DFT results

| Compound | Symmetry | Method | Result |
|---|---|---|---|
| F$_{7}$NbSr | P2$_{1}$/m | r2SCAN | electrons per atom (filled shells, Nb 4d) 2.1; band centre from the valence band top (filled shells, Nb 4d) -3.68 eV; electrons per atom (filled shells, F 2p) 5.6; band centre from the valence band top (filled shells, F 2p) -1.83 eV |
| BrCuHgSe | Pmma | r2SCAN+rVV10 | electrons per atom (filled shells, Cu 3d) 9.8; band centre from the valence band top (filled shells, Cu 3d) -1.42 eV; electrons per atom (filled shells, Hg 5d) 9.9; band centre from the valence band top (filled shells, Hg 5d) -7.16 eV; electrons per atom (filled shells, Se 4p) 4.8; band centre from the valence band top (filled shells, Se 4p) -3.65 eV |
| CuPd$_{4}$Se$_{8}$ | R$\bar{3}$m | r2SCAN | electrons per atom (filled shells, Cu 3d) 9.6; band centre from the Fermi level (filled shells, Cu 3d) -2.56 eV; electrons per atom (filled shells, Pd 4d) 8.7; band centre from the Fermi level (filled shells, Pd 4d) -4.00 eV; electrons per atom (filled shells, Se 4p) 4.4; band centre from the Fermi level (filled shells, Se 4p) -3.42 eV |
| BaY2O2 | I4/mmm | r2SCAN+rVV10 | electrons per atom (filled shells, Ba 5p) 6.0; band centre from the Fermi level (filled shells, Ba 5p) -14.40 eV; electrons per atom (filled shells, Y 4d) 1.3; band centre from the Fermi level (filled shells, Y 4d) -4.55 eV; electrons per atom (filled shells, O 2p) 4.9; band centre from the Fermi level (filled shells, O 2p) -5.88 eV |
| AuGeLaMg$_{2}$ | I4mm | r2SCAN | electrons per atom (filled shells, La 5d) 2.2; band centre from the Fermi level (filled shells, La 5d) -2.20 eV; electrons per atom (filled shells, La 4f) 0.2; band centre from the Fermi level (filled shells, La 4f) -1.61 eV; electrons per atom (filled shells, Au 5d) 9.7; band centre from the Fermi level (filled shells, Au 5d) -5.07 eV |
| Ni2GaGe2 | Pmmn | r2SCAN | electrons per atom (filled shells, Ge 4s) 1.4; band centre from the Fermi level (filled shells, Ge 4s) -9.40 eV; electrons per atom (filled shells, Ge 4p) 2.8; band centre from the Fermi level (filled shells, Ge 4p) -4.66 eV |
| IrRh$_{4}$Sn$_{3}$Sr$_{2}$ | P$\bar{4}$m2 | r2SCAN | electrons per atom (filled shells, Rh 4d) 8.5; band centre from the Fermi level (filled shells, Rh 4d) -2.43 eV; electrons per atom (filled shells, Ir 5d) 8.1; band centre from the Fermi level (filled shells, Ir 5d) -2.60 eV; electrons per atom (filled shells, Sn 5s) 1.5; band centre from the Fermi level (filled shells, Sn 5s) -7.87 eV |
| AgF$_{6}$FeZn | P$\bar{3}$1c | r2SCAN+U | electrons per atom (filled shells, Ag 4d) 9.9; band centre from the valence band top (filled shells, Ag 4d) -0.59 eV; electrons per atom (filled shells, Zn 3d) 10; band centre from the valence band top (filled shells, Zn 3d) -4.59 eV; electrons per atom (filled shells, Fe 3d) 5.5; band centre from the valence band top (filled shells, Fe 3d) -6.96 eV |
| AuPdTe$_{4}$ | P2/m | r2SCAN+rVV10 | electrons per atom (filled shells, Pd 4d) 9.1; band centre from the Fermi level (filled shells, Pd 4d) -3.78 eV; electrons per atom (filled shells, Au 5d) 9.5; band centre from the Fermi level (filled shells, Au 5d) -5.04 eV; electrons per atom (filled shells, Te 5s) 1.9; band centre from the Fermi level (filled shells, Te 5s) -11.73 eV |
| Li4Y3US8 | R-3m | r2SCAN | electrons per atom (filled shells, Y 4d) 1.8; electrons per atom (filled shells, U 6d) 2.1; electrons per atom (filled shells, U 5f) 3.1; band centre from the Fermi level (filled shells, U 5f) -0.70 eV; electrons per atom (filled shells, S 3p) 4.9; band centre from the Fermi level (filled shells, S 3p) -4.04 eV |
| Rh3Tl2S2 | R-3m | r2SCAN | electrons per atom (filled shells, S 3p) 4.3; band centre from the Fermi level (filled shells, S 3p) -3.90 eV |
| CdNiO$_{6}$Pt$_{2}$ | Cmmm | r2SCAN+U | electrons per atom (filled shells, O 2p) 5.0; band centre from the valence band top (filled shells, O 2p) -4.81 eV |
| La$_{2}$PPt$_{3}$ | Fmmm | r2SCAN | electrons per atom (filled shells, P 3p) 3.7; band centre from the Fermi level (filled shells, P 3p) -3.93 eV |
| La2Ni3Si2 | P21/c | r2SCAN | electrons per atom (filled shells, La 5d) 2.2; band centre from the Fermi level (filled shells, La 5d) -2.49 eV; electrons per atom (filled shells, La 4f) 0.2; band centre from the Fermi level (filled shells, La 4f) -1.78 eV; electrons per atom (filled shells, Ni 3d) 8.9; band centre from the Fermi level (filled shells, Ni 3d) -2.14 eV |
| Sb$_{3}$YZn$_{3}$ | P6$_{3}$/mmc | r2SCAN+rVV10 | electrons per atom (filled shells, Y 4d) 2.0; electrons per atom (filled shells, Zn 3d) 10; band centre from the valence band top (filled shells, Zn 3d) -7.90 eV; electrons per atom (filled shells, Sb 5s) 1.7; band centre from the valence band top (filled shells, Sb 5s) -10.05 eV; electrons per atom (filled shells, Sb 5p) 4.4 |
| C$_{10}$H$_{9}$BrN$_{4}$OS | P$\bar{1}$ | r2SCAN+rVV10 | electrons per atom (filled shells, C 2p) 2.6; band centre from the valence band top (filled shells, C 2p) -5.44 eV; electrons per atom (filled shells, H 1s) 0.6; band centre from the valence band top (filled shells, H 1s) -6.35 eV; electrons per atom (filled shells, O 2p) 4.6; band centre from the valence band top (filled shells, O 2p) -5.03 eV |
| CH$_{3}$O$_{3}$ | P2$_{1}$/c | r2SCAN+rVV10 | electrons per atom (filled shells, C 2p) 1.9; band centre from the valence band top (filled shells, C 2p) -6.31 eV; electrons per atom (filled shells, H 1s) 0.4; band centre from the valence band top (filled shells, H 1s) -7.08 eV; electrons per atom (filled shells, O 2p) 4.8; band centre from the valence band top (filled shells, O 2p) -3.57 eV |
| Hf4Ni4Si7 | I4/mmm | r2SCAN | electrons per atom (filled shells, Hf 5d) 3.3; band centre from the Fermi level (filled shells, Hf 5d) -2.92 eV; electrons per atom (filled shells, Ni 3d) 8.9; band centre from the Fermi level (filled shells, Ni 3d) -2.88 eV; electrons per atom (filled shells, Si 3p) 2.9; band centre from the Fermi level (filled shells, Si 3p) -4.40 eV |
| C$_{22}$H$_{26}$Br$_{2}$N$_{2}$O$_{2}$ | P$\bar{1}$ | r2SCAN+rVV10 | electrons per atom (filled shells, C 2p) 2.8; band centre from the valence band top (filled shells, C 2p) -4.99 eV; electrons per atom (filled shells, H 1s) 0.7; band centre from the valence band top (filled shells, H 1s) -5.41 eV; electrons per atom (filled shells, O 2p) 4.6; band centre from the valence band top (filled shells, O 2p) -4.78 eV |
| Ag$_{6}$F$_{12}$Sc | R$\bar{3}$ | r2SCAN | electrons per atom (filled shells, Ag 4d) 9.6; band centre from the Fermi level (filled shells, Ag 4d) -2.03 eV; electrons per atom (filled shells, Sc 3d) 1.0; band centre from the Fermi level (filled shells, Sc 3d) -4.65 eV; electrons per atom (filled shells, F 2p) 5.7; band centre from the Fermi level (filled shells, F 2p) -4.15 eV |
| La6Mg22Al | Fm-3m | r2SCAN | electrons per atom (filled shells, La 5d) 2.8; band centre from the Fermi level (filled shells, La 5d) -1.08 eV; electrons per atom (filled shells, La 4f) 0.1; band centre from the Fermi level (filled shells, La 4f) -0.73 eV; electrons per atom (filled shells, Al 3p) 3.4; band centre from the Fermi level (filled shells, Al 3p) -2.32 eV |
| Ca$_{2}$Rh$_{4}$Sn$_{3}$Zn | P$\bar{4}$m2 | r2SCAN | electrons per atom (filled shells, Sn 5p) 2.9; band centre from the Fermi level (filled shells, Sn 5p) -3.18 eV |
| AuCd$_{2}$GaTe$_{4}$ | I$\bar{4}$2m | r2SCAN+rVV10 | electrons per atom (filled shells, Au 5d) 9.8; band centre from the valence band top (filled shells, Au 5d) -3.58 eV; electrons per atom (filled shells, Cd 4d) 10; band centre from the valence band top (filled shells, Cd 4d) -8.83 eV; electrons per atom (filled shells, Ga 4s) 1.2; band centre from the valence band top (filled shells, Ga 4s) -7.48 eV |
| orthorhombic AlCsH$_{4}$ | - | r2SCAN | electrons per atom (filled shells, Cs 5p) 6.0; band centre from the valence band top (filled shells, Cs 5p) -6.14 eV; electrons per atom (filled shells, Al 3p) 1.9; band centre from the valence band top (filled shells, Al 3p) -0.38 eV; electrons per atom (filled shells, H 1s) 1.3; band centre from the valence band top (filled shells, H 1s) -0.87 eV |